Simulation summary

Q: What does r2SCAN+rVV10 give for the reaction CH3Cl(g) → CH3* + Cl* (dissociative adsorption; CH3 goes to the C atom and Cl to the Si atom) at two bonded surface atoms (bare Si and bare C) on otherwise H-passivated 4H-SiC (11-20) surface (1.07 nm² cell)?
A: The ΔE_ZPE for the forward barrier from the adsorbed state is -0.10 eV, the change in zero-point energy from the separated reactants to the transition state is -0.05 eV, the ZPE contribution to the adsorption energy of the intact reactant is 0.05 eV and the ZPE correction to the reaction energy, separated reactants to product is 0.12 eV.

Task: estimate the r2SCAN result for La on Zr's site next to a vacancy of O in ZrSiO4 (I41/amd) (charge -1) (remark: the vacancy's electrons may be shared out unevenly).
Answer: ⟨q_Bader⟩ over 4 O atoms at 3.3 Å from the defect centre -1.49 e and ⟨q_Bader⟩ over 3 O atoms at 3.4 Å from the defect centre -1.48 e

Task: estimate the transition-state theory on RPBE result for a single Co adatom on the Al_0.75Mn_0.25 top layer of Al(111) (remark: not checked against measurements; a lower route may have been missed; a lower site may have been missed; the adatom is metastable, as it's lower once it enters or rearranges the surface; the adatom is partly embedded, or the surface buckles under it; functionals disagree on its spin; the added element's arrangement is assumed; the prefactor is assumed, and may be tenfold off).
Answer: single-path rate of place exchange between adatom and surface atom at 25 °C 1e+10 s⁻¹, single-path rate of place exchange between adatom and surface atom at 100 °C 4.7e+10 s⁻¹ and single-path rate of place exchange between adatom and surface atom at 250 °C 2.9e+11 s⁻¹

Task: estimate the result of a mean-field microkinetic model on rev-vdW-DF2 (worse than guessing on published processes) for thermal ALD of CoSi onto the (100) surface of CoSi, Co/Si-terminated, from cobaltocene, SiHCl₃ and H₂ in sequence (doses: 10 Pa for 2 s then 100 Pa for 10 s then 100 Pa for 10 s, with 5 s purges) (remark: this model missed its lab check; growth from the precursor alone may be false; the model has no sink for the precursor's carbon, so any that stays limits growth; no sign that the precursor is stable; some by-products' volatility is assumed; the precursor may go on decomposing, so the real window may end far lower; the film may be impure).
Answer: upper edge of the ALD window within the scanned range of 50 to 400 °C 400 °C

Q: What does r2SCAN give for the Al_Rh + H_i defect complex in Rh (rhodium) (Fm-3m, cubic) (108-site supercell, 3.30 Å apart, sharing 3 host neighbours, H beside 6 Rh)?
A: The shortest hydrogen-rhodium distance is 1.94 angstrom.

Q: What does r2SCAN+rVV10 give for a Cl atom (in C6H18BiClSbSi2; bonded to Bi; accepting an H bond from O) of the adsorbed product of the step O-BiCl2* + Sb(SiMe3)3 → O-BiCl(Sb(SiMe3)2)* + SiMe3Cl (earlier: BiCl3 binds at O-H and loses Cl as HCl) on hydroxylated α-cristobalite SiO₂(101) (single silanols, 4.9 OH/nm²) (coverage 0.61 per nm²) (remark: the product may have lower forms)?
A: The d(Cl–Bi) is 2.56 angstrom, the H···acceptor distance of the hydrogen bond accepted from O is 2.59 angstrom and the perpendicular height above the outermost heavy atom of the adsorbate-free substrate is 2.3 angstrom.

Q: What does HISS give for an Al-on-Zr substitution (Al_Zr) in HfZrO₄ (HZO) (Pc, monoclinic) (net spin 1 μB at charge 0 and 0 μB at charge -1) (remark: the same atoms are lower as another defect; this method missed its lab check)?
A: The acceptor ionization energy (0/1−) is 1.60 eV and the (0/1−) defect level below the bottom of the conduction band is 4.90 eV.

Task: estimate the HSE06 ΔSCF result for an O atom (bonded to 2 Si at 1.67 Å with an angle of 158°; 1.3 Å from the defect's centre; 0.4 Å into the Si0.75Ge0.25 from the Si0.75Ge0.25/SiO2 interface at the channel's upper face) at a Si vacancy (charge -1; spin moment 1 μB; 1.7 Å into the Si0.75Ge0.25 from the Si0.75Ge0.25/SiO2 interface at the channel's upper face) in a stack of HfO₂/SiO₂ on strained Si₀.₇₅Ge₀.₂₅(001) with the in-plane lattice constant of Si (remark: atoms' shifts narrowly missed their lab check; one small model of the interface; the alloy is an ordered stand-in; the mean of any spin-split line; atoms move off their sites; includes this model's interface dipole).
Answer: shift in the oxygen 1s binding energy from its average in the interior of the amorphous SiO₂ on the channel's upper face in the structure without the defect -1.43 eV

Q: What does r2SCAN give for interstitial H at the Σ3 (112)[1-10] symmetric tilt grain boundary in diamond-cubic Si (charge 0, one solute atom per 1.45 nm²) (remark: not checked against measurements)?
A: The min E_seg vs. interstitial solute in bulk Si (E_seg < 0: segregation favored) is -0.69 eV.

Q: What does optB86b-vdW on r2SCAN geometries give for vacancy-assisted Y migration in PtAl₂ (platinum dialuminide) (Fm-3m, cubic) (on Al's site, paired with a vacancy of Al, rich limits set by the pure elements or spontaneous vacancies, ignoring other compounds) (remark: the same calculation in r2SCAN missed its lab check; may not be converged with the cell's size; diffusion in real samples may be far faster)?
A: The Pt-rich activation energy for diffusion via equilibrium vacancies is 1.38 eV and the Al-rich activation energy for diffusion via equilibrium vacancies is 2.71 eV.

Q: What does PBEsol give for Sc/H co-substituted polar orthorhombic HfO₂, Sc at 6.25% of the cation sublattice and H at 3.12% of the anion sublattice (stress-free, one quasi-random Hf30Sc2O62H2 cell, single domain, axis 1 the long one and 3 along the polarization as counted from fluorite) (remark: not checked against measurements)?
A: The elastic constant C44 is 86 GPa, the elastic constant C55 is 89 GPa and the elastic constant C66 is 126 GPa.

Q: What does r2SCAN ΔSCF give for an O atom (neighbours In at 2.11 Å (which has 5 O), In at 2.16 Å (5 O), In at 2.26 Å (5 O), In at 2.52 Å (6 O)) in amorphous phase of In-Ga-Zn-O with 3:1:1 cation stoichiometry (defect-free, quenched sample 8) (remark: not checked against measurements; a learned potential made the glass)?
A: The ΔE_B(O 1s) with respect to the pristine-film O average is -0.02 eV.

Task: estimate the r2SCAN+rVV10 result for the etch step (*Ge)(*GeH)Ge(OH)2 + H2O(g) → (*Ge)Ge(OH)3 + *GeH2 (H2O breaking the Ge-Ge chain bond; once the site has reacted with 1 H2O) on (110) surface of germanium with every outermost atom terminated by a single hydrogen atom (1.36 nm² cell).
Answer: dipole change Δμ per cell along the outward surface normal (TS minus starting surface) 0.07 e Å, transition-state Hirshfeld charge of the reacting oxygen atom -0.19 e, transition-state Hirshfeld charge of the reacting hydrogen atom 0.04 e and Δμ_⊥ per cell (initial surface → adsorbed products, outward positive) 0.08 e Å

Q: What does ωB97M-V//ωB97X-D3(BJ) give for the gas-phase abstraction Cu(P(CH3)3)(acac) + O → Cu(P(CH2)(CH3)2)(acac) + OH (acac: acetylacetonate) (remark: this method missed its lab check on transition metals' reaction enthalpies)?
A: The enthalpy of reaction at 298 K is -12.0 kJ mol⁻¹, the Gibbs free energy change for the reaction at 100 °C and 1 bar is -19.3 kJ mol⁻¹, the Gibbs free energy change for the reaction at 200 °C and 1 bar is -21.2 kJ mol⁻¹, the Gibbs free energy change for the reaction at 300 °C and 1 bar is -23.2 kJ mol⁻¹ and the Gibbs free energy change for the reaction at 400 °C and 1 bar is -25.2 kJ mol⁻¹.

Task: estimate the HSE06 band edges on the r2SCAN+rVV10 line-up result for the short-circuited CoSi₂/o-Hf₀.₅Zr₀.₅O₂/CoSi₂ heterostructure (polar Pca2_1 phase, Si-terminated electrodes, all layers (001)-oriented) (8 cation planes thick, ordered alloy, fluorite-type CoSi2 strained to fit the film, abrupt single-domain model, polarization counted from cubic fluorite, with 1/2 O added and 1/2 H added for each outermost cation at its top interface, polarized away from the top interface) (remark: this method missed its lab check; the electrode is strained by up to 5.1%; an electrode reconstructed).
Answer: φ_Bn at the interface where P points from the electrode into the film 2.86 eV, electron SBH at the interface on the head side of the polarization vector 2.02 eV, hole SBH at the interface on the tail side of the polarization vector 2.89 eV and E_F − E_V at the interface that the polarisation points towards 3.73 eV

Task: estimate the transition-state theory on HSE06-D3(BJ)//r2SCAN+rVV10 result for the reaction O-InCl2* + H2O → O-InCl(OH)* + HCl (co-reactant's ligand exchange; following O-H* + InCl3 → O-InCl2* + HCl; the grafted In is bonded to one O and one OH of the surface) on hydroxylated cubic bixbyite In₂O₃(111) with 3.4 bridging OH groups per nm² (1.78 nm² cell) (remark: r2SCAN+rVV10 missed its lab check on barriers; a higher saddle may lie on the way; the products lie above the transition state; the saddle may be that of another motion).
Answer: log10 of the reaction rate per free site in s⁻¹ from the gas at 1 Torr and 200 °C -3.5, log10 of the reaction rate per free site in s⁻¹ from the gas at 1 Torr and 300 °C -2.3, log10 of the reaction rate per free site in s⁻¹ from the gas at 1 Torr and 400 °C -1.4, log10(k/s⁻¹) from the adsorbed state at 100 °C -7.4, log10(k/s⁻¹) from the adsorbed state at 200 °C -2.8 and log10(k/s⁻¹) from the adsorbed state at 300 °C 0.3

Q: What does harmonic transition-state theory on rev-vdW-DF2 give for the dissociation of adsorbed O₂ into 2 O adatoms on Ir(211) at a Cp coverage of 1.6 nm⁻² (1.82 nm² cell) (remark: this method missed its lab check on clean surfaces' barriers)?
A: The base-10 logarithm of the forward reaction rate constant in s⁻¹ at 200 °C is 12.8, the base-10 logarithm of the forward reaction rate constant in s⁻¹ at 300 °C is 12.8, the base-10 logarithm of the forward reaction rate constant in s⁻¹ at 400 °C is 12.8 and the log10 of the reverse rate coefficient in s⁻¹ per surface site at 300 °C, for unit coverages of the reacting species is -9.7.

Task: estimate the RPBE//rev-vdW-DF2 result for the reaction SiH3Cl* → SiH2Cl* + H* on Si-terminated CoSi2(111) precovered with 2.7 Me-amd per nm² (1.49 nm² cell, Me-amd: N,N'-dimethylacetamidinate) (remark: the layer rearranges into a lower form than its reference; the layer has a lower arrangement that the search missed; DFT didn't follow the whole path).
Answer: E_a of the reverse step, with the products adsorbed apart as the reference 1.22 eV

Q: What does RPBE give for Nb self-diffusion along the Σ3 (112)[1-10] symmetric tilt grain boundary in bcc Nb (remark: the same calculation in r2SCAN missed its lab check; may depend on the cell's width)?
A: The niobium self-interstitial migration barrier, [1-10] direction is 1.00 eV.

Task: estimate the LAK on r2SCAN geometries result for an O atom (bonded to 1 Ga and 3 Zn at 1.83 to 2.47 Å) in amorphous Ga-Zn oxide (Ga:Zn = 1:2) (defect-free, quenched sample 4) (remark: such values missed their lab check; a learned potential made the glass).
Answer: ¹⁷O quadrupole coupling constant (C_Q) 4.24 MHz

Q: What does r2SCAN with half a core hole give for an O atom (neighbours Ga at 1.86 Å (which has 4 O), Ga at 1.87 Å (5 O), Ga at 1.91 Å (4 O); 3.06 Å from the defect) at an O vacancy (charge +2; the missing O was bonded to 2 Ga; nearest metals Ga at 1.9 Å, Ga at 2.7 Å, Ga at 2.8 Å, In at 2.8 Å and Ga at 3.1 Å) in amorphous InGaO_x (In/Ga = 1/2) (1 eV broadening, energy scale calibrated to ZnO's measured peak) (remark: not checked against measurements; a learned potential made the glass)?
A: The O K-edge σ_abs at peak 1 of 3 is 1.13 Mb, the O K-edge XANES peak height (absolute cross section, 2nd of 3 peaks) is 1.14 Mb and the O K-edge XAS peak height (absolute cross section, 3rd of 3 peaks) is 0.88 Mb.

Task: estimate the RPBE//r2SCAN+rVV10 result for the reaction Zr(CO)2* + 4 F* → ZrF4(CO)2(g) at the added Zr atom (originally bonded to 6 F) on β-ZrF₄(100) plus one ZrF₄ formula unit (1.54 nm² cell) (remark: not checked against measurements).
Answer: energy cost of releasing the etch product from the surface into the gas phase -0.62 eV

Task: estimate the optB86b-vdW on r2SCAN geometries result for vacancy-assisted W migration in NiSi₂ (nickel disilicide) (Fm-3m, cubic) (on Ni's site, paired with a vacancy of Ni) (remark: not checked against measurements).
Answer: E_b(solute–vacancy), with E_b > 0 for attraction 0.18 eV

Q: What does B3LYP-D4/C-PCM give for the attack of F⁻(aq) that cleaves the Hf–O linkage in HfF₃–OSi(OH)₃ (a molecular model of hafnium silicate) (3 further explicit waters, etchant at 1 mol/L, a path on which the metal first binds the new group) (remark: this method missed its lab check; the metal has fewer neighbors than in many solids, so may react far more easily than its film; the metal may hold too few waters; ωB97M-V's barriers on metals are below measured ones; forms with a further bridge, which can be much lower, were left out)?
A: The rise in G at 25 °C evaluated between the same two points as the ωB97M-V barrier is 68.0 kJ mol⁻¹.

Q: What does HSE06 on r2SCAN geometries give for an H that isn't a hydroxyl's at an O vacancy holding one H (charge 0; with one electron trapped on metals) in amorphous In-Ga-Zn oxide (In:Ga:Zn = 10:1:1) (remark: not checked against measurements; a learned potential made the glass; such forms are almost never the stable ones; most sites may ionize in a larger cell; some sites have a separate and much higher structure than the next lower charge's)?
A: The mean ¹H Fermi contact hyperfine coupling across 6 sites is 68 MHz, the isotropic part of the hydrogen-1 hyperfine tensor (lowest of 6 sites) is 9.0 MHz, the maximum isotropic hfc constant for ¹H (6 sites) is 280 MHz and the spread (1 s.d.) of the isotropic hyperfine constant a_iso of ¹H among 6 sites is 105 MHz.

Task: estimate the r2SCAN ΔSCF on r2SCAN+rVV10 geometries result for a surface Hf atom (bonded to 3 O and 4 F, and to N of the adsorbate; 2.6 Å below the adsorbate-free surface's top heavy atom) beside intact adsorbed SiMe3(NHSiMe3) on F-terminated amorphous HfO₂ (6.7 F nm⁻²) (coverage 0.84 per nm²) (remark: its lab check passed, but had no case like this; one small patch, and a learned potential made the glass; the surface is metastable, as it has a lower form; less sure for a transition metal in a compound).
Answer: Hf 4f7/2 binding energy shift relative to the substrate peak 0.73 eV, initial-state component of the Hf 4f7/2 binding energy shift with respect to the substrate line 0.66 eV and Hf 4f7/2 final-state shift vs. the substrate line 0.07 eV

Task: estimate the RPBE//r2SCAN+rVV10 result for the reaction Hf* + 4 F* + Al(CH3)3(g) → Hf vacancy + HfF3(CH3)(g) + AlF(CH3)2(g) at a top Hf atom (originally bonded to 6 F) on (-111)-oriented HfF₄ surface (1.78 nm² cell) (remark: r2SCAN+rVV10 missed its lab check on which materials etch).
Answer: ΔE_rxn per atom removed (overall reaction) 1.30 eV

Task: estimate the r2SCAN result for diffusion of the Si self-interstitial along the coincidence interface of B20 CoSi(001) with N-terminated TiN(111) (matched at 6:15 surface cells, rotated by 0°, TiN strained by 1.5% and -2.4%) (remark: this method missed its lab check; an idealized interface; the defect's lowest form includes an antisite, and might come apart; the host has moments that may be an artifact; not relaxed in its magnetic state; r2SCAN probably overstates its magnetism; the interface was relaxed in a higher electronic state).
Answer: migration energy along [100] 1.54 eV

Q: What does r2SCAN ΔSCF on r2SCAN+rVV10 geometries give for a C atom (in C5H7O2; bonded to H and 2 C, and to C of the surface) of reacted acetylacetone (enol) (split into C5H7O2 (on C) and H (on C)) on clean, symmetrically dimerized (2×1) diamond(100) surface (coverage 0.99 per nm²) (remark: not checked against measurements; other products may be lower)?
A: The C 1s binding energy shift relative to C bonded to H and 2 C in gas-phase acetylacetone is 0.28 eV, the initial-state part of the C 1s shift (relative to C bonded to H and 2 C in gaseous Hacac) is 1.76 eV and the final-state (screening) part of the C 1s shift (relative to C bonded to H and 2 C in gaseous Hacac) is -1.48 eV.

Task: estimate the rev-vdW-DF2 result for gaseous GaC8H22N3Si2, the monomer of Ga3(CH2SiMe3)6(N3)3 (CH2SiMe3 has SMILES C[Si](C)(C)[CH2-]) (from the crystal with space group P-1, 2 formula units per primitive cell).
Answer: electric dipole moment 3.78 D

Task: estimate the HSE06 result for interstitial F near the interface of amorphous SiO2 on amorphous InGaZnO4 (1.7 Å into the amorphous InGaZnO4 from interface 2, bonded to 1 Ga + 1 Zn at charge +1, bonded to 1 In + 1 Zn at charge -1, Fermi level at the VBM of amorphous InGaZnO4, against F2 molecules) (remark: one site in one model; includes a wider rearrangement of the stack; the defect moves or rebonds away from this site; not checked against measurements).
Answer: ΔH_f (q = +1) -2.02 eV

Task: estimate the rev-vdW-DF2 result for HfCp2(NH)Cl2 adsorbed on Hf/N-terminated HfN(100).
Answer: net adsorbate charge (Bader partitioning of the electron density) -1.47 e, ΔWF on adsorption, 1.54 nm² per adsorbate 0.07 eV and highest harmonic vibrational frequency of the adsorbate 3385 cm-1